- amorphous Si3N4, surface groups: 4.3 NH2/nm² + 4.3 NH/nm², reaction MeSO3H → O3SMe* + H* (by O-H scission, opening one of the surface's Si-N bonds; MeSO3H = methanesulfonic acid), 1.16 nm² periodic slab, gas held at 10 Pa: transition-state theory on rev-vdW-DF2//r2SCAN+rVV10 (remark: this method missed its lab check on sticking probabilities; a higher saddle may lie on the way; its edge-sharing tetrahedra may be unusually reactive; one patch of a glass that a learned potential made; the product can fall back, so it assumes a further step that takes 1 s; the slab has a lower form; with estimated vibrations) log10 of the net rate per site in s⁻¹, ignoring competing reactions (150 °C) -0.5, log10 of the net rate per site in s⁻¹, ignoring competing reactions (250 °C) -3.0, log10 of the net rate per site in s⁻¹, ignoring competing reactions (350 °C) -4.7, log10 of the net rate per site in s⁻¹, ignoring competing reactions (450 °C) -6.0
- amorphous multicomponent oxide with In, Ga and Zn cations in a mole ratio of 2:1:2, Zn atom (bonded to 4 O; 2.80 Å from the defect) at interstitial H (charge +1; as a hydroxyl; nearest metals Ga at 2.4 Å, In at 2.4 Å, In at 2.7 Å, Zn at 2.8 Å and Zn at 3.0 Å): LAK on r2SCAN geometries (remark: such values missed their lab check; a learned potential made the glass) quadrupole coupling C_Q of ⁶⁷Zn -13.4 MHz
- gas-phase dissociative ionization e⁻ + Pt(CO)2(NCMe) → Pt(CO)2⁺ + MeCN + 2 e⁻, NCMe: acetonitrile: ωB97M-V//ωB97X-D3(BJ) (remark: not checked against measurements; far from the other functionals) thermochemical threshold energy at 0 K 9.07 eV
- anatase-phase TiO2 in which 1 Ba and 2 Ta replace Ti atoms in a cell of 8 formula units, stress-free P2 structure, lowest-energy arrangement identified: HSE06 on r2SCAN+rVV10 geometries (remark: not checked against measurements) theoretical band gap 3.43 eV